Simulation summary

Compound & Symmetry & System & Method & Remark & Result \\
\hline
Si2GeO6 & C222 & P = 20 GPa & GLLB-SC & - & calculated lowest direct bandgap 6.021 eV \\
ordered Sn0.5Si0.5O2 & Cmmm & strained +5.4% in shear between [100] and [001] & PBE & - & lowest ω_opt(Γ) (< 0 if imaginary) 138.2 1/cm \\
AuCuSn2 & P-3m1 & - & LDA & - & density of states N(E) averaged over approximately EF ± 0.2 eV 0.324 states/eV per atom; avg. Fermi velocity vF 11.29 10⁵ m/s \\
Mo2Co & Fm-3m & - & PBE & not the ground state & density of states N(E) averaged over approximately EF ± 0.2 eV 1.397 states/eV per atom; avg. Fermi velocity vF 3.172 10⁵ m/s; spin polarization around the Fermi energy 4.24 % \\